Computed values

TaNbSbO<sub>7</sub>F (Amm2)
functional: HSE06
density: 6.677 g cm⁻³
⟨d<sub>NN</sub>⟩: 1.956 Å
lattice parameter along the a axis: 3.809 Å
lattice parameter b: 6.427 Å
unit-cell parameter c: 10.70 Å
avg. distance from Nb to its 7 NNs: 2.025 Å

TiTaAl (P63/mmc), (10-10) surface, 15.8 Å film
functional: r2SCAN
⟨d<sub>NN</sub>⟩: 2.652 Å
slab thickness between the outermost nuclei: 14.51 Å
minimum nearest-neighbour distance: 2.618 Å

BaPt2As2 (I4/mmm)
functional: HSEsol
calculated E<sub>gap</sub>: 0.00 eV

Sr3In2As4 (C2/m)
functional: HSE06
average volume per atom: 30.9 Å³/atom

PtPdNi<sub>2</sub>Ge<sub>4</sub> (Pm), Zn-for-Pt substitution, substitution level 1/4
functional: r2SCAN+SOC
density of states within about 0.4 eV of the Fermi energy: 0.326 states/eV per atom

Sn<sub>4</sub>SSe<sub>7</sub>, Cl-for-Se substitution (site 7 of 7) in a sheet, substitution level 1/21
functional: HSE06
calculated maximum gap around the Fermi energy: 1.496 eV
calculated HOMO-LUMO gap: 0.000 eV

CuBO<sub>2</sub>(110) surface (I-42d), 9.1-Å-thick slab
functional: LDA
ionisation energy: 5.24 eV

ZrNiB4 (Cmmm), Co substituting for Ni, 1 in 4
functional: HSE06
density of states within about 0.4 eV of the Fermi energy: 0.206 states/eV per atom

U<sub>3</sub>Si(101) surface (I4/mcm), 7.3-Å-thick slab
functional: MS-B86bl
density of states within about 0.2 eV of the Fermi energy: 2.824 states/eV per atom

Na<sub>2</sub>FeSe<sub>2</sub> (Ibam), Cu-for-Fe substitution, substitution level 1/6
functional: PBEsol
remark: not the ground state
total spin magnetic moment of the cell: 21 μB
largest local spin magnetic moment μ<sub>spin</sub>: 3.273 μB

Ba<sub>2</sub>HfMoO<sub>6</sub> (Fm-3m), neutral Hf vacancy, 40 atoms/cell
functional: OFR2
remark: doubtful
density of states within about 0.4 eV of the Fermi energy: 0.168 states/eV per atom
spin polarization near E<sub>F</sub>: -6.52 %
total spin magnetic moment of the cell: 1.596 μB
largest local spin magnetic moment μ<sub>spin</sub>: 0.584 μB

Zr<sub>12</sub>PdIn<sub>3</sub> (P4/mmm)
functional: PBEsol
density of states within about 0.4 eV of the Fermi energy: 1.010 states/eV per atom

CoRu3GeSi3 (R3)
functional: HISS
net spin moment: 0.13 μB per atom

beta-cristobalite-type GeO2 (I-42d), (110) surface, 7.2 Å film
functional: PBEsol
surface energy γ: 1.51 J/m^2

RbGeF<sub>2</sub>Cl(010) surface (P2<sub>1</sub>/m), 12.0-Å-thick slab
functional: vdW-DF-C09
ionisation energy: 5.80 eV

LaY3Ag2 (P4/mmm), (110) surface, 7.6 Å film
functional: PBEsol
density of states within about 0.2 eV of the Fermi energy: 1.258 states/eV per atom

Al5As4Sb (Cm), neutral As vacancy (site 4 of 4), 50-atom cell, from the pure elements
functional: PET-OMat-S (machine-learned potential)
formation energy E<sub>f</sub>: 3.69 eV

Rh<sub>2</sub>Co<sub>5</sub>(11-20) surface (R-3m), 3.8-Å-thick slab
functional: PBEsol
surface energy γ: 2.72 J/m^2

ullmannite-type IrBiSe(001) surface, 12.6-Å-thick slab
functional: HSE12s+SOC
ionisation energy: 4.80 eV

Lu2O3 (R-3c), (0001) surface, 9.8 Å film
functional: HISS
ionisation energy: 4.84 eV

Hf2ScRu4In (P2/m)
functional: PBEsol
polycrystalline longitudinal sound velocity: 5.130 km s⁻¹
polycrystalline shear wave velocity: 2.731 km s⁻¹
θ<sub>D</sub>^el: 358.9 K

NaPdTl<sub>2</sub>F<sub>6</sub>(100) surface (I4/mmm), 11.9-Å-thick slab
functional: BEEF-vdW
E<sub>vac</sub> − E<sub>F</sub>: 5.76 eV

Pb<sub>2</sub>Sn<sub>2</sub>SeTe<sub>3</sub> (R-3m), neutral Se vacancy, 32-atom supercell, elemental reference states
functional: WC
remark: doubtful: it includes the strain energy of another functional's geometry
formation energy E<sub>f</sub>: 2.52 eV

Co1 Cu4 In6 Ir1 (#12)
functional: r2SCAN
average volume per atom: 16.2 Å³/atom